When Zn6S5Se (C2/m) is calculated with DFT-LDA (remark: doubtful: it includes the strain energy of another functional's geometry), the E$_{form}$ is -0.57 eV/atom. We ran GGA-PBEsol on Cu4 La1 Zn2 (I4/mmm) and found that its E$_{form}$ is -0.19 eV/atom. When Mo2 Nb2 Ti1 (I4/mmm) is calculated with HSE06 hybrid DFT (remark: doubtful: it includes the strain energy of another functional's geometry), the E$_{form}$ is 0.01 eV/atom. When Al3 Ga1 N5 Sc1 (P1) is calculated with DFT-LDA (remark: doubtful: it includes the strain energy of another functional's geometry), the E$_{form}$ is -1.53 eV/atom. When Ag1 La3 N3 (P4/mmm) is calculated with vdW-DF, the E$_{form}$ is -1.28 eV/atom. When Ta3 V2 W1 (Cmmm) is calculated with PET-MAD-S 1.6 (machine-learned potential), the E$_{form}$ is -0.06 eV/atom. When Cd3 Pb1 Se1 Te3 (R3m) is calculated with DFT-LDA, the E$_{form}$ is -0.30 eV/atom. When Cu2 Rh1 W1 (P4/mmm) is calculated with HSE06 hybrid DFT, the E$_{form}$ is 0.38 eV/atom. We ran HSE06 hybrid DFT on PdNi2Sn (P4/mmm) and found that its E$_{form}$ is -0.30 eV/atom. When Cu3In2GaO6 (C2/m) is calculated with r2SCAN+rVV10 (remark: doubtful: it includes the strain energy of another functional's geometry), the E$_{form}$ is -1.41 eV/atom. We ran DFT-LDA on Pb1 Se1 Sn1 Te3 Zn2 (Pm) and found that its E$_{form}$ is -0.31 eV/atom. We ran BEEF-vdW on Au1 Br1 Cs2 (P4/mmm) and found that its E$_{form}$ is -1.23 eV/atom. We ran HSE06 hybrid DFT on Hf1 Ni1 Ti1 (Fmmm) (remark: doubtful: it includes the strain energy of another functional's geometry) and found that its E$_{form}$ is -0.21 eV/atom. When PbRuTeO6 (P312) is calculated with GGA-PBEsol, the E$_{form}$ is -1.10 eV/atom. We ran rVV10 on Ga1 H6 Y1 (R$\bar{3}$m) and found that its E$_{form}$ is -0.01 eV/atom. We ran GAM on Ga1 In1 P3 Y1 (P6$_{3}$mc) and found that its E$_{form}$ is -0.28 eV/atom. When Hf4NiGe (I422) is calculated with GGA-PBEsol, the E$_{form}$ is -0.49 eV/atom. We ran r2SCAN meta-GGA on Ag2 Pd1 Zr1 (I4/mmm) and found that its E$_{form}$ is -0.25 eV/atom. We ran PBEsol+SOC on Ba1 S1 Se2 (Cc) (remark: doubtful: it includes the strain energy of another functional's geometry) and found that its E$_{form}$ is -0.99 eV/atom. When Al2 Ca1 Zn2 (I4/mmm) is calculated with r2SCAN meta-GGA, the E$_{form}$ is -0.34 eV/atom. We ran DFT-LDA on TaW2Si6 (C222) (remark: doubtful: it includes the strain energy of another functional's geometry) and found that its E$_{form}$ is -0.43 eV/atom. We ran GGA-PBEsol on Au1 Ni2 Pb1 (P4/mmm) and found that its E$_{form}$ is 0.13 eV/atom. We ran r2SCAN meta-GGA on Ge1 Pb2 Te3 (P$\bar{3}$m1) and found that its E$_{form}$ is -0.31 eV/atom. When In1 S1 Y2 (R$\bar{3}$m) is calculated with HSE06 hybrid DFT, the E$_{form}$ is -1.40 eV/atom.